Relaxed structures from a DFT study of these cases:
- tetrakis(dimethylamido)hafnium adsorbed on a full inhibitor layer of butyltrihydroxysilane (bound by Si(nBu)(OH)3 → SiC4H11O3* + ½ H2; 5.4 per nm²) on bare W(110)
- the reaction [C4H11O3Si]H* + Hf(NMe2)4 → [C4H11O3Si]Hf(NMe2)3* + HNMe2 (Hf(NMe2)4 = tetrakis(dimethylamido)hafnium) at a full inhibitor layer of butyltrihydroxysilane (bound by Si(nBu)(OH)3 → SiC4H11O3* + ½ H2; 5.4 per nm²) on bare W(110)
- the reaction Hf(NMe2)4 → C8H23HfN4* + H* (by C-H scission; Hf(NMe2)4 = tetrakis(dimethylamido)hafnium) at a full inhibitor layer of butyltrihydroxysilane (bound by Si(nBu)(OH)3 → SiC4H11O3* + ½ H2; 5.4 per nm²) on bare W(110)
- the reaction Hf(NMe2)4 → Hf(NMe2)3* + NMe2* (Hf(NMe2)4 = tetrakis(dimethylamido)hafnium) at a full inhibitor layer of butyltrihydroxysilane (bound by Si(nBu)(OH)3 → SiC4H11O3* + ½ H2; 5.4 per nm²) on bare W(110)
- tetrakis(dimethylamido)hafnium adsorbed on a full inhibitor layer of butyltrihydroxysilane (bound by Si(nBu)(OH)3 → SiC4H11O3* + ½ H2; 5.4 per nm²), less one molecule per cell, on bare W(110)
- the reaction [C4H10O3Si]H* + Hf(NMe2)4 → [C4H10O3Si]Hf(NMe2)3* + HNMe2 (Hf(NMe2)4 = tetrakis(dimethylamido)hafnium) at a full inhibitor layer of butyltrihydroxysilane (bound by Si(nBu)(OH)3 → SiC4H11O3* + ½ H2; 5.4 per nm²), less one molecule per cell, on bare W(110)
- the reaction Hf(NMe2)4 → C8H23HfN4* + H* (by C-H scission; Hf(NMe2)4 = tetrakis(dimethylamido)hafnium) at a full inhibitor layer of butyltrihydroxysilane (bound by Si(nBu)(OH)3 → SiC4H11O3* + ½ H2; 5.4 per nm²), less one molecule per cell, on bare W(110)
- the reaction Hf(NMe2)4 → Hf(NMe2)3* + NMe2* (Hf(NMe2)4 = tetrakis(dimethylamido)hafnium) at a full inhibitor layer of butyltrihydroxysilane (bound by Si(nBu)(OH)3 → SiC4H11O3* + ½ H2; 5.4 per nm²), less one molecule per cell, on bare W(110)

They can include metastable forms and reference structures, such as a clean host or a free molecule. Learned potentials proposed many of the starting structures, and made any amorphous part.

A slab (C36H101HfN4O21Si7W84), relaxed in r2SCAN+rVV10 with the first 42 atoms held:
254
Lattice="12.9382 0 0 -5.9863 11.47 0 0 0 35" pbc="T T F"
W 3.862 0.273 6
W 11.586 0.819 6
W 6.373 1.365 6
W 1.159 1.912 6
W 8.883 2.458 6
W 3.669 3.004 6
W -1.545 3.55 6
W 6.179 4.096 6
W 0.965 4.643 6
W 8.69 5.189 6
W 3.476 5.735 6
W -1.738 6.281 6
W 5.986 6.827 6
W 0.772 7.374 6
W 8.497 7.92 6
W 3.283 8.466 6
W -1.931 9.012 6
W 5.793 9.558 6
W 0.579 10.104 6
W -4.635 10.651 6
W 3.09 11.197 6
W 0 0 8.235
W 7.724 0.546 8.235
W 2.51 1.092 8.235
W 10.235 1.639 8.235
W 5.021 2.185 8.235
W -0.193 2.731 8.235
W 7.531 3.277 8.235
W 2.317 3.823 8.235
W 10.042 4.37 8.235
W 4.828 4.916 8.235
W -0.386 5.462 8.235
W 7.338 6.008 8.235
W 2.124 6.554 8.235
W -3.09 7.101 8.235
W 4.635 7.647 8.235
W -0.579 8.193 8.235
W 7.145 8.739 8.235
W 1.931 9.285 8.235
W -3.283 9.832 8.235
W 4.441 10.378 8.235
W -0.772 10.924 8.235
W 3.851 0.255 10.467
W 11.586 0.809 10.451
W 6.387 1.367 10.466
W 1.168 1.923 10.451
W 8.895 2.466 10.469
W 3.68 3.001 10.455
W -1.537 3.553 10.471
W 6.19 4.098 10.466
W 0.979 4.658 10.456
W 8.697 5.19 10.483
W 3.48 5.742 10.467
W -1.744 6.28 10.475
W 5.983 6.83 10.466
W 0.763 7.377 10.478
W 8.498 7.925 10.488
W 3.271 8.474 10.462
W -1.946 8.994 10.489
W 5.774 9.548 10.456
W 0.572 10.102 10.473
W -4.638 10.643 10.47
W 3.089 11.203 10.489
W -0.011 0.019 12.578
W 7.758 0.568 12.633
W 2.515 1.077 12.636
W 5.052 2.153 12.597
W -0.159 2.708 12.56
W 4.844 4.897 12.63
W 7.277 6.021 12.641
W 2.147 6.565 12.647
W 7.103 8.789 12.641
W -0.779 10.902 12.626
W 10.293 1.678 12.718
W 7.54 3.305 12.71
W 2.354 3.792 12.651
W 10.069 4.376 12.668
W -0.323 5.426 12.663
W -3.132 7.097 12.746
W 4.612 7.653 12.694
W -0.632 8.153 12.66
W 1.88 9.277 12.709
W 4.416 10.406 12.658
W -3.325 9.836 12.763
O 10.358 1.752 14.825
O 7.384 3.267 14.825
O 0.074 5.018 14.803
O 4.643 7.557 14.777
O 1.759 9.337 14.818
O 2.7 1.162 14.928
O 5.13 2.038 14.906
O 2.449 3.788 14.858
O 10.154 4.371 14.939
O 4.884 4.639 14.911
O 7.081 6.198 14.88
O 2.248 6.474 14.91
O -3.47 6.895 14.89
O 7.018 8.779 14.905
O -3.403 9.924 14.877
O 4.11 10.504 14.908
O -0.574 10.928 14.892
O 7.94 0.715 14.988
H 7.732 1.705 15.021
H 3.927 4.306 14.989
H 8.07 6.507 14.959
O -0.775 8.437 15.049
H -1.694 8.799 15.006
H 3.406 9.817 15.048
H -0.154 0.302 15.123
H 5.67 0.381 15.091
H 4.193 1.792 15.117
H 2.295 2.051 15.1
H 3.166 6.827 15.096
H 7.971 8.864 15.133
H 10.192 3.406 15.182
Si 9.55 0.52 15.45
Si 5.914 3.431 15.439
Si 1.603 5.037 15.435
Si 6.112 7.457 15.407
H -0.573 5.418 15.466
Si 0.336 9.651 15.465
Si -3.833 11.227 15.722
Si -2.911 5.741 15.864
H -1.129 7.079 15.965
C 0.373 0.134 16.08
O -1.404 6.219 16.37
H 6.821 10.745 16.53
H -0.757 1.855 16.743
H 0.961 2.143 16.74
C 0.204 1.38 16.973
H -2.255 10.685 17.204
O -3.069 11.194 17.182
C 9.703 0.425 17.294
H 3.805 2.794 17.327
C 5.887 3.395 17.296
C 1.387 4.98 17.28
H 8.036 5.42 17.253
C 5.987 7.381 17.256
C 0.365 9.781 17.33
H 0.388 4.561 17.447
H 4.205 8.612 17.416
H 10.719 0.073 17.498
H 5.372 0.252 17.549
C 9.107 5.501 17.452
H 5.536 6.408 17.499
H 7.107 0.306 17.621
H 6.352 2.452 17.608
H 10.195 2.466 17.749
H 2.075 4.244 17.699
H 6.517 4.187 17.707
H 4.083 4.494 17.662
H 0.757 7.003 17.667
H 6.989 7.36 17.694
H -0.453 9.15 17.707
H 1.28 9.301 17.697
H 3.064 11.095 17.662
H 8.479 2.152 17.786
H 5.695 9.456 17.769
C 4.468 3.487 17.862
H 9.401 4.545 17.897
H 2.476 6.758 17.9
C 5.177 8.501 17.913
C 0.259 11.186 17.94
H -3.8 7.609 17.98
C 9.451 1.721 18.059
C 1.493 6.292 18.055
C 9.394 6.643 18.44
C 0.276 1.06 18.463
H -2.467 6.691 18.633
H 12.449 0.31 18.697
H 1.237 0.59 18.685
H -0.814 2.845 19.054
C 0.08 2.284 19.347
H 0.927 2.968 19.265
C 4.353 3.198 19.357
C 4.964 8.273 19.407
C 1.248 6.083 19.546
H 4.33 7.389 19.543
C 0.183 11.17 19.468
C 9.516 1.55 19.572
H 4.722 2.185 19.551
H 3.292 3.189 19.634
H 7.587 6.385 19.588
H 3.409 9.771 19.633
H 0.323 5.506 19.665
H -1.385 9.661 19.652
H -1.973 11.32 19.686
H 6.351 0.713 19.846
H 10.498 1.15 19.843
C 8.66 6.513 19.77
H 8.785 0.794 19.879
H 5.926 8.031 19.875
H 0.998 10.549 19.858
H 6.167 4.199 20.025
H 2.049 5.452 19.953
H 0.3 7.977 19.993
C -1.153 10.67 20.005
H 8.291 3.269 20.052
H 10.025 3.594 20.063
H 4.729 5.215 20.056
C 4.346 9.472 20.11
H 5.019 10.333 20.068
C 5.095 4.199 20.231
H 2.048 7.983 20.225
H -4.383 8.638 20.189
C 9.266 2.849 20.317
H 8.99 5.601 20.274
C 1.146 7.377 20.338
H -0.032 2.013 20.4
C 8.895 7.717 20.671
H -4.805 10.93 20.752
H -2.978 7.838 20.892
H -1.154 10.636 21.096
H 4.136 9.264 21.161
H 4.964 3.976 21.292
H -0.868 4.471 21.335
H 9.292 2.712 21.4
H 1.005 7.184 21.404
H 1.885 0.894 21.505
H 1.576 3.667 21.593
H 8.366 7.623 21.621
C -4.474 11.357 21.71
H 6.546 9.537 22.074
H -3.626 10.747 22.056
H 10.396 0.236 22.172
C -0.943 4.318 22.423
C 1.33 3.573 22.661
H -1.981 4.079 22.657
N -5.543 11.382 22.682
H 8.903 0.92 22.831
N -0.07 3.263 22.878
H -0.695 5.278 22.902
C 6.919 10.045 22.976
C 9.825 0.38 23.095
H 1.974 2.786 23.079
H 1.619 4.514 23.155
H 7.715 9.412 23.4
H 3.535 10.854 23.456
H 6.095 10.072 23.698
Hf -0.352 1.457 23.757
N 10.607 1.098 24.081
H 8.97 1.939 25.124
C 9.86 1.317 25.3
N 0.564 1.564 25.573
H 9.508 0.368 25.736
H -5.189 10.948 25.707
H 0.535 3.654 25.754
H 10.48 1.817 26.046
C 1.048 0.386 26.262
C 0.892 2.775 26.295
H 2.141 0.405 26.387
H 1.979 2.882 26.437
H 0.607 0.293 27.266
H 0.436 2.787 27.296

A slab (C36H101HfN4O21Si7W84), relaxed in r2SCAN+rVV10 with the first 42 atoms held:
254
Lattice="12.9382 0 0 -5.9863 11.47 0 0 0 35" pbc="T T F"
W 3.862 0.273 6
W 11.586 0.819 6
W 6.373 1.365 6
W 1.159 1.912 6
W 8.883 2.458 6
W 3.669 3.004 6
W -1.545 3.55 6
W 6.179 4.096 6
W 0.965 4.643 6
W 8.69 5.189 6
W 3.476 5.735 6
W -1.738 6.281 6
W 5.986 6.827 6
W 0.772 7.374 6
W 8.497 7.92 6
W 3.283 8.466 6
W -1.931 9.012 6
W 5.793 9.558 6
W 0.579 10.104 6
W -4.635 10.651 6
W 3.09 11.197 6
W 0 0 8.235
W 7.724 0.546 8.235
W 2.51 1.092 8.235
W 10.235 1.639 8.235
W 5.021 2.185 8.235
W -0.193 2.731 8.235
W 7.531 3.277 8.235
W 2.317 3.823 8.235
W 10.042 4.37 8.235
W 4.828 4.916 8.235
W -0.386 5.462 8.235
W 7.338 6.008 8.235
W 2.124 6.554 8.235
W -3.09 7.101 8.235
W 4.635 7.647 8.235
W -0.579 8.193 8.235
W 7.145 8.739 8.235
W 1.931 9.285 8.235
W -3.283 9.832 8.235
W 4.441 10.378 8.235
W -0.772 10.924 8.235
W 3.851 0.255 10.465
W 11.585 0.809 10.451
W 6.387 1.368 10.466
W 1.168 1.923 10.451
W 8.895 2.466 10.469
W 3.679 3 10.455
W -1.538 3.553 10.472
W 6.19 4.099 10.463
W 0.979 4.658 10.456
W 8.697 5.19 10.482
W 3.479 5.742 10.467
W -1.743 6.28 10.474
W 5.982 6.829 10.465
W 0.764 7.377 10.479
W 8.498 7.925 10.485
W 3.271 8.473 10.464
W -1.945 8.994 10.488
W 5.773 9.548 10.455
W 0.573 10.101 10.472
W -4.638 10.643 10.467
W 3.088 11.203 10.49
W 12.926 0.018 12.576
W 7.758 0.568 12.635
W 2.51 1.073 12.639
W 5.049 2.153 12.596
W -0.159 2.708 12.561
W 4.843 4.896 12.631
W 7.277 6.02 12.639
W 7.104 8.788 12.637
W -0.779 10.903 12.623
W 10.293 1.68 12.719
W 7.535 3.306 12.707
W 2.355 3.791 12.651
W 10.066 4.378 12.67
W -0.32 5.425 12.664
W 2.147 6.563 12.652
W -3.131 7.096 12.741
W 4.612 7.651 12.695
W -0.63 8.155 12.661
W 1.878 9.277 12.711
W 4.416 10.408 12.661
W -3.323 9.835 12.757
O 10.362 1.759 14.824
O 7.374 3.258 14.815
O 0.083 5.009 14.804
O 4.65 7.551 14.776
O 1.755 9.343 14.825
O 2.684 1.148 14.924
O 5.117 2.04 14.925
O 2.455 3.776 14.862
O 4.879 4.641 14.914
O 7.09 6.198 14.879
O 2.251 6.464 14.929
H 8.077 6.511 14.949
O -3.461 6.915 14.874
O 7.027 8.778 14.886
O -3.389 9.908 14.871
O 4.109 10.508 14.916
O -0.579 10.937 14.883
O 7.942 0.72 14.982
H 7.729 1.712 15.012
H 3.921 4.302 14.984
O 10.137 4.385 14.954
O -0.78 8.448 15.045
H -1.701 8.808 15.012
H 5.653 0.393 15.083
H 4.178 1.802 15.128
H 2.28 2.037 15.104
H 3.171 6.813 15.107
H 7.979 8.865 15.116
H 3.404 9.823 15.057
H 12.779 0.272 15.179
H 10.185 3.422 15.197
Si 9.552 0.528 15.45
Si 5.908 3.434 15.44
Si 1.609 5.022 15.447
Si 6.121 7.46 15.401
H -0.567 5.418 15.46
Si 0.33 9.663 15.464
Si -3.823 11.205 15.723
Si -2.904 5.77 15.86
H -1.111 7.087 15.948
C 0.385 0.076 16.12
O -1.387 6.227 16.351
H 6.849 10.668 16.553
H -0.696 1.813 16.839
H 1.033 2.025 16.895
C 0.239 1.286 17.066
H -2.195 10.741 17.179
O -3.045 11.187 17.174
C 9.709 0.459 17.295
C 5.995 3.45 17.292
C 1.367 4.919 17.287
H 8.043 5.569 17.269
C 6.012 7.424 17.253
C 0.329 9.817 17.327
H 0.419 4.372 17.391
H 3.982 8.173 17.367
H 10.728 0.113 17.495
H 5.404 0.328 17.477
C 9.116 5.614 17.459
H 0.776 7 17.529
H 7.136 0.319 17.587
H 6.413 2.482 17.596
H 6.754 4.185 17.578
H 5.799 6.39 17.554
H 5.203 9.395 17.615
H 8.517 2.226 17.711
H 10.24 2.496 17.732
H 2.117 4.257 17.727
H 4.253 4.649 17.736
H 6.991 7.663 17.684
H -0.516 9.22 17.7
H 1.222 9.316 17.72
H 3.075 11.137 17.687
C 4.952 8.354 17.848
H 3.981 2.92 17.898
H 9.38 4.669 17.944
H -3.761 7.74 17.913
C 0.261 11.24 17.903
C 9.466 1.776 18.028
C 4.717 3.717 18.083
C 1.269 6.211 18.104
H 2.277 6.588 18.328
C -3.497 6.788 18.397
C 0.261 0.886 18.538
H -2.415 6.837 18.557
H 12.372 0.19 18.726
H 1.178 0.325 18.743
H -0.522 5.672 19.134
H -0.72 2.69 19.256
H 1.032 2.723 19.382
C 0.497 5.979 19.399
C 4.809 8.193 19.357
C 0.149 11.277 19.428
C 9.462 1.642 19.547
C 0.158 2.076 19.481
H 2.823 9.052 19.47
H 3.998 0.124 19.601
C 4.984 3.825 19.581
H 7.667 6.643 19.616
H 4.518 7.157 19.577
H -1.533 9.895 19.607
H 5.71 4.631 19.747
H 6.371 0.819 19.776
H 8.697 0.915 19.84
C 8.753 6.705 19.754
H 0.015 8.05 19.838
H 5.787 8.34 19.831
H 4.119 10.193 19.825
H 10.422 1.223 19.873
H 5.472 2.904 19.922
H 8.272 3.419 19.89
H 0.938 5.124 19.92
H 0.915 10.62 19.858
C -1.23 10.888 19.948
H 10.013 3.683 20.008
C 3.797 9.158 19.957
H 3.235 5.001 20.092
C 9.211 2.975 20.235
H 9.05 5.775 20.247
H -4.153 8.834 20.186
H 3.014 3.26 20.289
C 0.456 7.18 20.331
C 3.731 4.078 20.405
H 0.086 1.761 20.526
C -3.837 7.891 20.642
H 1.461 7.46 20.655
H -2.757 7.951 20.804
H 6.654 10.558 20.766
H 3.653 8.986 21.026
H -1.254 10.874 21.04
H 1.917 0.187 21.147
H -0.135 6.968 21.225
H 9.156 2.881 21.32
H 3.959 4.168 21.469
H 8.623 7.817 21.62
H 0.818 4 21.668
C 6.566 10.443 21.858
H -1.59 4.526 22.027
H 6.931 9.434 22.102
H 5.504 10.477 22.111
C -4.232 11.444 22.216
H 10.249 1.115 22.34
H -3.778 10.462 22.42
N -5.636 11.466 22.568
C 0.863 3.747 22.736
H 2.315 0.717 22.793
H 1.655 2.999 22.857
H 3.326 11.253 23.028
C -1.456 4.229 23.08
C 9.721 0.783 23.245
N -0.404 3.251 23.232
H 1.186 4.651 23.277
H 8.869 1.465 23.387
H 10.531 3.832 23.442
H -1.238 5.147 23.648
Hf -0.439 1.329 23.91
N 10.611 0.777 24.388
H -5.117 10.666 25.446
N 0.766 1.295 25.545
H 3.576 10.793 25.506
C 9.961 0.344 25.601
H 9.116 0.998 25.863
H 0.934 3.355 25.886
C 1.263 0.026 26.04
H -3.625 11.444 25.995
H 2.406 2.432 26.248
C 1.306 2.412 26.289
H 10.666 0.356 26.433
H -5.016 11.326 27.087
H 1.026 2.363 27.351

A slab (C36H101HfN4O21Si7W84), relaxed in r2SCAN+rVV10 with the first 42 atoms held:
254
Lattice="12.9382 0 0 -5.9863 11.47 0 0 0 35" pbc="T T F"
W 3.862 0.273 6
W 11.586 0.819 6
W 6.373 1.365 6
W 1.159 1.912 6
W 8.883 2.458 6
W 3.669 3.004 6
W -1.545 3.55 6
W 6.179 4.096 6
W 0.965 4.643 6
W 8.69 5.189 6
W 3.476 5.735 6
W -1.738 6.281 6
W 5.986 6.827 6
W 0.772 7.374 6
W 8.497 7.92 6
W 3.283 8.466 6
W -1.931 9.012 6
W 5.793 9.558 6
W 0.579 10.104 6
W -4.635 10.651 6
W 3.09 11.197 6
W 0 0 8.235
W 7.724 0.546 8.235
W 2.51 1.092 8.235
W 10.235 1.639 8.235
W 5.021 2.185 8.235
W -0.193 2.731 8.235
W 7.531 3.277 8.235
W 2.317 3.823 8.235
W 10.042 4.37 8.235
W 4.828 4.916 8.235
W -0.386 5.462 8.235
W 7.338 6.008 8.235
W 2.124 6.554 8.235
W -3.09 7.101 8.235
W 4.635 7.647 8.235
W -0.579 8.193 8.235
W 7.145 8.739 8.235
W 1.931 9.285 8.235
W -3.283 9.832 8.235
W 4.441 10.378 8.235
W -0.772 10.924 8.235
W 11.589 0.808 10.45
W 3.845 0.256 10.473
W 6.381 1.367 10.46
W 1.169 1.921 10.462
W 8.894 2.466 10.462
W 3.675 3.001 10.459
W -1.533 3.552 10.471
W 6.188 4.098 10.462
W 0.977 4.657 10.464
W 8.697 5.192 10.475
W 3.48 5.737 10.463
W -1.741 6.279 10.482
W 5.985 6.831 10.461
W 0.758 7.376 10.473
W 8.502 7.928 10.496
W 3.274 8.474 10.453
W -1.95 8.995 10.498
W 5.782 9.553 10.459
W 0.567 10.101 10.462
W -4.634 10.642 10.483
W 3.09 11.201 10.48
W -0.005 0.014 12.599
W 7.738 0.561 12.613
W 5.045 2.153 12.599
W -0.158 2.711 12.569
W 4.845 4.891 12.628
W 7.281 6.015 12.635
W 2.148 6.567 12.634
W -0.782 10.896 12.626
W 2.52 1.082 12.657
W 10.267 1.675 12.696
W 7.536 3.304 12.692
W 2.349 3.802 12.675
W 10.084 4.374 12.654
W -0.313 5.431 12.686
W 4.624 7.659 12.667
W -0.637 8.154 12.661
W 7.113 8.785 12.65
W 1.882 9.276 12.677
W 4.412 10.416 12.654
W -3.132 7.093 12.751
W -3.322 9.842 12.81
O 4.648 7.562 14.744
O 10.176 1.781 14.787
O 7.376 3.232 14.796
O 2.31 6.567 14.839
O 1.788 9.311 14.761
H 6.741 11.253 14.77
O 5.127 2.015 14.907
O 2.48 3.867 14.879
O 10.242 4.322 14.88
O 4.897 4.622 14.929
O 0.148 5.12 14.93
O 7.085 6.161 14.851
H 8.097 6.476 14.935
O -3.512 6.823 14.908
O 7.02 8.744 14.934
O 4.06 10.542 14.917
O -0.557 10.914 14.854
O 7.833 0.699 14.953
O 2.734 1.174 15
H 7.641 1.707 14.965
H 3.922 4.296 14.989
H 3.241 6.925 15.012
H -1.682 8.866 15.009
H 3.369 9.834 15.029
O -3.363 9.976 14.978
H 5.666 0.367 15.075
H 4.189 1.746 15.125
H 10.171 3.341 15.1
O -0.784 8.449 15.078
H 7.975 8.839 15.145
H 2.339 2.06 15.178
H 0.397 2.236 15.228
Si 9.423 0.532 15.444
Si 5.909 3.399 15.439
Si 6.111 7.405 15.379
Si 0.373 9.646 15.412
Si 1.706 5.164 15.47
H -0.512 5.512 15.571
C 0.264 0.122 15.718
H 11.811 1.742 15.85
Si -2.923 5.643 15.84
Si -3.888 11.271 15.823
C -0.065 1.585 15.991
H -1.24 7.109 15.958
O -1.493 6.263 16.408
H 6.688 10.963 16.443
H 8.653 4.126 17.107
H -0.477 4.06 17.166
C 5.885 7.209 17.207
H 3.789 7.758 17.245
C 9.671 0.416 17.283
H 10.77 0.407 17.324
C 6.098 3.417 17.28
C 9.041 5.12 17.338
C 1.951 5.242 17.315
H -4.295 9.042 17.337
C 0.558 9.836 17.25
H -0.959 11.394 17.336
H 6.67 0.488 17.401
C 0.308 2.05 17.388
H 1.367 2.322 17.425
H 2.992 5.588 17.398
H 8.152 5.757 17.382
H 5.724 6.133 17.352
O -3.452 11.35 17.385
H 6.764 2.588 17.539
H 6.703 4.309 17.455
H -3.51 7.477 17.524
H 1.617 9.722 17.503
H -2.038 9.442 17.565
H 3.404 10.869 17.585
H 1.974 4.206 17.668
H 0.066 8.989 17.73
H 11.318 2.879 17.759
C -0.579 3.197 17.822
H 4.115 4.089 17.763
H 6.795 7.444 17.768
C 4.702 7.956 17.822
H 4.855 9.037 17.752
C 0.021 11.172 17.773
H 9.282 2.437 17.997
C -3.723 8.42 18.02
H 0.201 1.222 18.095
H 0.042 5.913 18.08
H 1.293 7.135 18.139
C 4.896 3.484 18.22
H 6.933 9.839 18.206
C 9.168 1.404 18.337
C 1.1 6.066 18.286
H 4.456 2.492 18.375
N -2.492 9.111 18.414
H 8.099 1.267 18.508
H -1.229 7.416 18.496
C 9.741 5.125 18.709
H -2.385 5.85 18.725
H -0.387 3.523 18.847
H 5.645 10.869 18.798
H 10.225 4.161 18.876
H 8.632 8.217 18.923
C -1.625 8.191 19.149
C 6.506 10.273 19.11
H 1.927 2.402 19.245
H 4.163 6.488 19.266
C 4.485 7.531 19.269
C -0.111 11.294 19.289
H 5.855 5.021 19.361
H 5.715 0.87 19.539
H 10.955 1.554 19.49
H 2.527 8.391 19.458
Hf -3.478 10.97 19.488
C 9.928 1.211 19.648
C 5.279 4.114 19.565
H -0.804 8.724 19.614
H -1.031 10.785 19.607
C 1.375 5.664 19.735
H 8.258 6.322 19.736
H 6.12 9.449 19.727
H 1.203 4.589 19.815
H 5.444 7.535 19.8
N -5.459 11.045 19.83
H 1.993 11.02 19.757
H 10.012 0.138 19.85
H 6.946 2.789 19.941
H 8.046 4.603 19.905
C 8.807 5.384 19.885
H -2.216 7.74 19.94
H 2.434 5.812 19.964
C 3.471 8.382 20.003
H 4.383 4.447 20.096
H 3.809 9.417 20.088
H 1.005 9.618 20.096
C 1.016 10.708 20.12
C 2.299 2.388 20.269
H 2.916 3.281 20.405
N 3.051 1.181 20.537
C 6.085 3.199 20.468
H -0.54 6.169 20.608
H 9.149 2.945 20.686
H 5.477 2.365 20.813
C 0.521 6.366 20.777
H 0.668 7.448 20.767
H 12.337 1.032 20.892
C 9.335 1.89 20.868
H 1.428 2.5 20.939
H 3.27 8.012 21.011
C -0.005 0.129 21.062
H 8.384 1.437 21.152
C 9.543 5.43 21.219
N -3.252 9.699 21.164
H 0.932 11.012 21.165
H 6.46 3.728 21.348
H 10.208 4.572 21.338
H -2.777 6.325 21.305
H 7.677 9.05 21.254
H -1.169 9.925 21.492
H 6.297 10.87 21.568
H 10.009 1.812 21.725
H 0.802 0.382 21.751
H 0.763 6.014 21.782
C -4.343 9.017 21.838
C 3.542 1.199 21.9
C -2.049 9.452 21.931
H 4.378 0.512 22.037
H -4.105 7.959 22.021
H -1.82 8.376 22.03
H 8.85 5.433 22.063
H 3.894 2.202 22.176
H 2.766 0.92 22.632
H -4.558 9.457 22.827
H -2.143 9.841 22.959
